formula & space group & system & method & remark & result \\
\hline
Ga4AlInN6 & Cmmm & +0.8% uniaxial strain along [001] & GW (G0W0 from r²SCAN) & - & theoretical minimum direct energy gap 2.593 eV \\
Zr2Ta3Cr & R-3m & - & DFT-LDA & doubtful: it includes the strain energy of another functional's geometry & ΔEf 0.06 eV per atom \\
Cs2WI6 & Fm-3m & - & GGA-PBEsol & - & wavenumber of the lowest-lying optical phonon at the Brillouin zone centre (negative if imaginary) 28.37 1/cm \\
Zr3AlN & Cmcm & - & GGA-PBEsol & - & cell volume per atom 17.1 Å³/atom \\
trigonal TiLi2N2 & #164 & - & HISS & - & cell volume per atom 8.6 Å³/atom \\
monoclinic ordered Cd0.4Hg0.6S0.4Se0.6 & #8 & -3.6% (100) biaxial strain & HSE & - & theoretical E_gap 0.57 eV \\
CsRb3Cu2Sn2 & Pm & - & PET-OMAD-S (machine-learned potential) & - & bulk modulus B0 13 GPa \\
tetragonal Fe2RuTa & #123 & - & PBEsol+DMFT & - & long-time d-shell moment in the paramagnet (maximum over sites) 0.994 Bohr magnetons; maximum short-time (τ = 0) d-shell moment 1.997 Bohr magnetons; m*/m_band 2.251 \\
tetragonal WTa2Ge2 & #127 & +3% (001) biaxial strain & r²SCAN & - & relative change in the (001) interplanar spacing -3.164 % \\
V6AlSn & Pm-3 & - & GGA-PBEsol & - & bulk modulus B0 173 GPa \\
orthorhombic K4Au2PBi & #38 & +1% [100] uniaxial strain & GGA-PBEsol & - & electron effective mass 0.34 m_e \\
Ag3LaGa2O6 & C2/m & -1% uniaxial strain along [100] & r²SCAN & doubtful & hole eff. mass (directional harmonic avg.) 1.579 m_e \\